Crystal & Space group & Case & Functional & Remark & Magnetic moment [μB per atom] & measured \\
\hline
C$_{2}$Co$_{2}$LuY & Fmmm, no. 69 & - & PBEsol+SOC & - & 0.14 & - \\
FeIrTiZn & F$\bar{4}$3m, no. 216 & - & r2SCAN & doubtful & 0.41 & - \\
AlMn$_{2}$Mo & Fm$\bar{3}$m, no. 225 & biaxially strained by -1.5% in the (001) plane & LDA (VWN) & - & 0.00 & - \\
Co$_{2}$Fe & C2/c, no. 15 & - & PBEsol & - & 1.86 & - \\
Fe$_{2}$O$_{7}$P$_{2}$ & C2/m, no. 12 & - & LDA & - & 0.73 & - \\
CaF$_{6}$Re & R$\bar{3}$, no. 148 & - & HSE06 & - & 0.38 & - \\
MnS$_{2}$Sc$_{2}$Se$_{2}$ & P1, no. 1 & - & LDA+U & - & 0.71 & - \\
FeN$_{4}$ & P$\bar{1}$, no. 2 & biaxially strained by -3% in the (001) plane & LDA & - & 0.03 & - \\
FePdPt$_{2}$ & P4/mmm, no. 123 & uniaxial strain ∥ [110]: +1.5% & PBEsol & - & 1.06 & - \\
NiCu & Pm-3m & on the lattice of PdCu & LDA & - & 0.09 & - \\
Se$_{3}$TeVZr & P3m1, no. 156 & - & AM05+SOC & - & 0.18 & - \\
H$_{6}$MnNa$_{3}$ & R$\bar{3}$, no. 148 & - & LDA & - & 0.20 & - \\
C38-type AlGeMn & - & P = 20 GPa & PBEsol & - & 0.57 & AlGeMn (Cu2Sb type, P4/nmm) at ambient pressure: saturation moment per atom 0.567 μB \\
LuMnNO & P4/mmm, no. 123 & - & WC & not the ground state & 1.14 & - \\
GaMnNi$_{2}$ & P4/mmm, no. 123 & - & r2SCAN & - & 1.18 & GaMnNi2 (Fm-3m): saturation moment per atom 1.05 μB \\
D019 Fe$_{3}$Ga & - & - & PBEsol+SOC & - & 1.59 & - \\